[HSE06] (110) zircon dysprosium orthovanadate surface, 5.0 Å thick film (remark: doubtful: it includes the strain energy of another functional's geometry): γ_surf = 0.62 J/m²